DFT results

Q: What does PBEsol (partly with r2SCAN force constants) + T-matrix and Boltzmann transport give for P at an interstitial site in cubic gallium arsenide (charge state +1, free-carrier scattering neglected) (remark: the same calculation in r2SCAN missed its lab check on dopants that give free carriers; the defect's scattering is probably a little low; from a small supercell, whose images affect the defect strongly)?
A: The defect concentration at which κ_latt(300 K) is 10% below its defect-free value is 2.8e+18 cm⁻³ and the defect concentration at which κ_latt(300 K) is 50% below its defect-free value is 5e+19 cm⁻³.

Task: estimate the r2SCAN + T-matrix and Boltzmann transport result for Sn-site Ni in tetragonal rutile tin dioxide (direction-averaged value for charge-neutral defects) (remark: this method missed its lab check).
Answer: defect concentration at which κ_latt(300 K) is 10% below its defect-free value 4.8e+19 cm⁻³ and defect concentration at which κ_latt(300 K) is 50% below its defect-free value 8e+20 cm⁻³

Q: What does r2SCAN + T-matrix and Boltzmann transport give for H at an interstitial site in zincblende silicon carbide (charge state -1, free-carrier scattering neglected) (remark: this method missed its lab check on dopants that give free carriers; the defect's scattering is probably a little low; may not be converged in the phonon mesh)?
A: The defect concentration at which κ_latt(300 K) is 10% below its defect-free value is 1.1e+19 cm⁻³ and the defect concentration at which κ_latt(300 K) is 50% below its defect-free value is 3.1e+20 cm⁻³.

Q: What does HSE06 (partly with r2SCAN force constants) + T-matrix and Boltzmann transport give for a substitutional Mo impurity in cubic diamond (carbon) (neutral charge state, spin magnetic moment 2 μB) (remark: the same calculation in r2SCAN missed its lab check; leaves out scattering by the defect's spin or reorientation; from a small supercell, whose images affect the defect strongly)?
A: The defect concentration at which κ_latt(300 K) is 10% below its defect-free value is 1.2e+18 cm⁻³ and the defect concentration at which κ_latt(300 K) is 50% below its defect-free value is 1.7e+19 cm⁻³.

Task: estimate the PBEsol (partly with r2SCAN force constants) + T-matrix and Boltzmann transport result for Sb on Ga's site in α-Ga2O3 [R-3c] (charge +2, no free-carrier scattering, averaged over directions) (remark: the same calculation in r2SCAN missed its lab check on dopants that give free carriers; the defect's scattering is probably a little low).
Answer: defect concentration at which κ_latt(300 K) is 10% below its defect-free value 1.7e+20 cm⁻³

Task: estimate the r2SCAN + T-matrix and Boltzmann transport result for Hf-site Fe in baddeleyite-type hafnium oxide (orientation-averaged, defect charge -1, spin moment 5 μB, neglecting scattering by free electrons and holes) (remark: this method missed its lab check on dopants that give free carriers; the defect's scattering is probably a little low; leaves out scattering by the defect's spin or reorientation; the host's anharmonic force constants fit less well than usual).
Answer: defect concentration at which κ_latt(300 K) is 10% below its defect-free value 8.6e+19 cm⁻³

Task: estimate the PBEsol (partly with r2SCAN force constants) + T-matrix and Boltzmann transport result for B-site Be in cubic boron phosphide (charge state -1, free-carrier scattering neglected) (remark: the same calculation in r2SCAN missed its lab check on dopants that give free carriers).
Answer: defect concentration at which κ_latt(300 K) is 10% below its defect-free value 1.9e+19 cm⁻³ and defect concentration at which κ_latt(300 K) is 50% below its defect-free value 3.2e+20 cm⁻³

Q: What does PBEsol (partly with r2SCAN force constants) + T-matrix and Boltzmann transport give for O-site H in bixbyite indium oxide [Ia-3, #206] (charge state +1, free-carrier scattering neglected) (remark: the same calculation in r2SCAN missed its lab check on dopants that give free carriers; the defect's scattering is probably a little low; rough, as an atom is too loosely held to be harmonic)?
A: The defect concentration at which κ_latt(300 K) is 10% below its defect-free value is 3.1e+19 cm⁻³ and the defect concentration at which κ_latt(300 K) is 50% below its defect-free value is 6e+20 cm⁻³.

Task: estimate the PBEsol (partly with r2SCAN force constants) + T-matrix and Boltzmann transport result for Si on B's site in BN [F-43m] (charge +1, no free-carrier scattering) (remark: the same calculation in r2SCAN missed its lab check on dopants that give free carriers; the defect's scattering is probably a little low).
Answer: defect concentration at which κ_latt(300 K) is 10% below its defect-free value 9.6e+18 cm⁻³ and defect concentration at which κ_latt(300 K) is 50% below its defect-free value 1.9e+20 cm⁻³

Task: estimate the PBEsol (partly with r2SCAN force constants) + T-matrix and Boltzmann transport result for P-site O in ZB indium phosphide (charge state +1, free-carrier scattering neglected) (remark: the same calculation in r2SCAN missed its lab check on dopants that give free carriers; the defect's scattering is probably a little low; the change in the bonds probably reaches beyond the atoms calculated).
Answer: defect concentration at which κ_latt(300 K) is 10% below its defect-free value 1.5e+19 cm⁻³ and defect concentration at which κ_latt(300 K) is 50% below its defect-free value 2.7e+20 cm⁻³

Q: What does HSE06 (partly with r2SCAN force constants) + T-matrix and Boltzmann transport give for Ge-site Si in rutile germanium dioxide [P42/mnm, #136] (direction-averaged value for charge-neutral defects) (remark: the same calculation in r2SCAN missed its lab check)?
A: The defect concentration at which κ_latt(300 K) is 10% below its defect-free value is 1.5e+20 cm⁻³.

Q: What does HSE06 (partly with r2SCAN force constants) + T-matrix and Boltzmann transport give for Al-site Ca in 2H-aluminum nitride (q = -1, w/o free-carrier scattering, directional avg.) (remark: the same calculation in r2SCAN missed its lab check on dopants that give free carriers; the defect's scattering is probably a little low)?
A: The defect concentration at which κ_latt(300 K) is 10% below its defect-free value is 4.6e+18 cm⁻³ and the defect concentration at which κ_latt(300 K) is 50% below its defect-free value is 8.5e+19 cm⁻³.

Task: estimate the PBEsol (partly with r2SCAN force constants) + T-matrix and Boltzmann transport result for Ru on Al's site in α-Al2O3 [R-3c] (charge -1, no free-carrier scattering, averaged over directions) (remark: the same calculation in r2SCAN missed its lab check on dopants that give free carriers; the defect's scattering is probably a little low).
Answer: defect concentration at which κ_latt(300 K) is 10% below its defect-free value 2.7e+19 cm⁻³ and defect concentration at which κ_latt(300 K) is 50% below its defect-free value 4.6e+20 cm⁻³

Task: estimate the PBEsol (partly with r2SCAN force constants) + T-matrix and Boltzmann transport result for Al-site P in cubic aluminum antimonide (charge-neutral) (remark: the same calculation in r2SCAN missed its lab check; from a small supercell, whose images affect the defect strongly).
Answer: defect concentration at which κ_latt(300 K) is 10% below its defect-free value 1.9e+18 cm⁻³ and defect concentration at which κ_latt(300 K) is 50% below its defect-free value 4.3e+19 cm⁻³

Q: What does HSE06 (partly with r2SCAN force constants) + T-matrix and Boltzmann transport give for C at an interstitial site in cubic boron arsenide [F-43m, #216] (q = +1, 1 unpaired spin, without phonon-carrier scattering) (remark: the same calculation in r2SCAN missed its lab check on dopants that give free carriers; leaves out scattering by the defect's spin or reorientation; from a small supercell, whose images affect the defect strongly)?
A: The defect concentration at which κ_latt(300 K) is 10% below its defect-free value is 5.5e+17 cm⁻³ and the defect concentration at which κ_latt(300 K) is 50% below its defect-free value is 5.8e+18 cm⁻³.

Task: estimate the r2SCAN + T-matrix and Boltzmann transport result for Be-site Ge in wurtzite beryllium oxide (direction-averaged value for charge-neutral defects) (remark: this method missed its lab check).
Answer: defect concentration at which κ_latt(300 K) is 10% below its defect-free value 3.8e+18 cm⁻³ and defect concentration at which κ_latt(300 K) is 50% below its defect-free value 4.6e+19 cm⁻³

Q: What does PBEsol (partly with r2SCAN force constants) + T-matrix and Boltzmann transport give for B at an interstitial site in diamond-cubic germanium (charge state +1, free-carrier scattering neglected) (remark: the same calculation in r2SCAN missed its lab check on dopants that give free carriers; from a small supercell, whose images affect the defect strongly; the host's gap nearly or wholly closes in this functional; the force constants are rough)?
A: The defect concentration at which κ_latt(300 K) is 10% below its defect-free value is 1.8e+19 cm⁻³ and the defect concentration at which κ_latt(300 K) is 50% below its defect-free value is 5.1e+20 cm⁻³.

Q: What does r2SCAN + T-matrix and Boltzmann transport give for B on Si's site in diamond cubic Si [Fd-3m] (charge -1, no free-carrier scattering) (remark: this method missed its lab check on dopants that give free carriers)?
A: The defect concentration at which κ_latt(300 K) is 10% below its defect-free value is 3.1e+19 cm⁻³ and the defect concentration at which κ_latt(300 K) is 50% below its defect-free value is 7.3e+20 cm⁻³.

Q: What does HSE06 (partly with r2SCAN force constants) + T-matrix and Boltzmann transport give for As on Ga's site in zinc-blende GaP [F-43m] (neutral) (remark: the same calculation in r2SCAN missed its lab check; from a small supercell, whose images affect the defect strongly; the force constants are rough)?
A: The defect concentration at which κ_latt(300 K) is 10% below its defect-free value is 3.1e+17 cm⁻³ and the defect concentration at which κ_latt(300 K) is 50% below its defect-free value is 9.7e+18 cm⁻³.

Task: estimate the HSE06 (partly with r2SCAN force constants) + T-matrix and Boltzmann transport result for Si-site vanadium in zincblende Ge0.5Si0.5 (ordered approximant, q = -1 defect with 2 unpaired e⁻, free-carrier scattering not included) (remark: the same calculation in r2SCAN missed its lab check on dopants that give free carriers; leaves out scattering by the defect's spin or reorientation; from a small supercell, whose images affect the defect strongly; the real, disordered material conducts heat much less well).
Answer: defect concentration at which κ_latt(300 K) is 10% below its defect-free value 2.8e+18 cm⁻³ and defect concentration at which κ_latt(300 K) is 50% below its defect-free value 4.8e+19 cm⁻³

Q: What does r2SCAN + T-matrix and Boltzmann transport give for Li at an interstitial site in wurtzite zinc oxide [P63mc, #186] (q = +1, w/o free-carrier scattering, directional avg.) (remark: this method missed its lab check on dopants that give free carriers; the defect's scattering is probably a little low)?
A: The defect concentration at which κ_latt(300 K) is 10% below its defect-free value is 3.1e+19 cm⁻³ and the defect concentration at which κ_latt(300 K) is 50% below its defect-free value is 4.6e+20 cm⁻³.

Task: estimate the r2SCAN + T-matrix and Boltzmann transport result for As on In's site in ZnInGaO4 [R3m] (ordered model, neutral, averaged over directions) (remark: this method missed its lab check; the real, disordered material conducts heat much less well).
Answer: defect concentration at which κ_latt(300 K) is 10% below its defect-free value 4.9e+19 cm⁻³

Task: estimate the PBEsol (partly with r2SCAN force constants) + T-matrix and Boltzmann transport result for Cu at an interstitial site in zincblende aluminum arsenide [F-43m, #216] (charge state +1, free-carrier scattering neglected) (remark: the same calculation in r2SCAN missed its lab check on dopants that give free carriers; the defect's scattering is probably a little low).
Answer: defect concentration at which κ_latt(300 K) is 10% below its defect-free value 2.7e+18 cm⁻³ and defect concentration at which κ_latt(300 K) is 50% below its defect-free value 5.2e+19 cm⁻³

Q: What does PBEsol (partly with r2SCAN force constants) + T-matrix and Boltzmann transport give for P-site F in zincblende aluminum phosphide [F-43m, #216] (+2 charge state, F displaced from the lattice site on relaxation, without phonon–carrier scattering) (remark: the same calculation in r2SCAN missed its lab check on dopants that give free carriers; the defect's scattering is probably a little low)?
A: The defect concentration at which κ_latt(300 K) is 10% below its defect-free value is 4.3e+18 cm⁻³ and the defect concentration at which κ_latt(300 K) is 50% below its defect-free value is 6.3e+19 cm⁻³.